a single Ru adatom on Mo(110) with Zr in a quarter of its top layer was studied in r2SCAN+rVV10 (remark: not checked against measurements; the added element's arrangement is assumed), where its adatom migration barrier for hopping in the most favorable direction equals 1.519 eV.
Within DFT-PBEsol, a single Mo adatom on Cu(100) with Al in a quarter of its top layer (remark: not checked against measurements; the added element's arrangement is assumed) is found to have an adatom migration barrier for hopping in the most favorable direction of 0.664 eV and an exchange diffusion barrier with a surface atom of 0.374 eV.
Within RPBE, isolated Cu(ads) on biaxially strained Ta(110) (ε = −3%, compressive) (remark: not checked against measurements) is found to have an adatom migration barrier for hopping in the most favorable direction of 0.271 eV.
a lone Ir adatom on an Ge-doped Ir(111) surface (1/4 of top-layer sites substituted) was studied in DFT-PBEsol (remark: not checked against measurements; the adatom is metastable, as it's lower once it enters or rearranges the surface; the adatom is partly embedded, or the surface buckles under it; the added element's arrangement is assumed), where its adatom migration barrier for hopping in the most favorable direction equals 0.505 eV and its exchange diffusion barrier with a surface atom equals 0.188 eV.